Calculated properties

According to HSE06@PBE, HfZrO4 (space group Pc) has a calculated maximum gap around the Fermi energy of 6.004 eV and a calculated gap between the highest occupied and lowest unoccupied levels of 6.004 eV.
At the DFT (LDA) level, a neutral N vacancy (next to 4 Ga) in InGa4N5 (space group I-4) (30-atom cell, from the pure elements) (remark: doubtful: it includes the strain energy of another functional's geometry) shows a defect formation enthalpy ΔH$_f$ of 4.0 eV.
According to DFT-PBEsol, Ta3NbO10 (space group Cm) has a calculated maximum gap around the Fermi energy of 1.839 eV and a calculated gap between the highest occupied and lowest unoccupied levels of 1.839 eV.
According to DFT-r2SCAN, the (001) surface plane of elemental silicon-II (6.6 Å film) (remark: doubtful: it includes the strain energy of another functional's geometry) has an E$_{surf}$ of 1.0 J/m2. As measured, Si (Fd-3m) has a surface energy of 1.24 J/m².
According to MACE-MPA-0 (machine-learned potential), NiPd (space group P-6m2) has an E$_f$ of 0.1 eV/atom.
According to PBE+D3(BJ), a 2D sheet of arsenic(III) telluride (space group C2/m) (3 layers) has a cleavage energy E$_{cl}$ of 0.6 J/m2.
According to DFT-r2SCAN, silicon incorporated on the antimony sublattice (site 3 of 4) in Sb$_4$SeTe$_5$ (space group Cm) (12.5% Si) has a lattice parameter a of 21.32 Å, a b-axis length of 4.213 Å, a cell length c of 7.272 Å, a mean dopant-site bond length (CN = 6) of 2.983 Å and a relative change in volume per atom of -2.385 %.
According to DFT-PBE, Sr$_3$BaF$_4$Cl$_4$ (space group I4mm) has a volumetric mass density of 4.001 g/cm3, a ⟨d$_{NN}$⟩ of 2.739 Å, a lattice parameter a of 6.001 Å, a cell length c of 14.24 Å, an avg. distance from Sr to its 4 NNs of 2.528 Å and an avg. distance from Ba to its 4 NNs of 2.657 Å.